Calculated properties

- Si vacancy with added 2 H near the interface of SiO2 on the polar faces of 4H-SiC, 3.2 Å into the 4H-SiC from interface 1, the Si face, (0001), of 4H-SiC against SiO2: r²SCAN (remark: one site in one model; not checked against measurements) binding energy (positive if bound) relative to 2 separate atoms of interstitial H 7.0 Å into the 4H-SiC (Fermi level at mid-gap of 4H-SiC) 8.17 eV, binding energy (positive if bound) relative to 2 separate atoms of interstitial H 7.0 Å into the 4H-SiC (Fermi level at the CBM of 4H-SiC) 5.77 eV